Computed values

SnHfBa2O6 in Fm-3m
functional: r²SCAN
mean atomic volume: 14.3 A^3/atom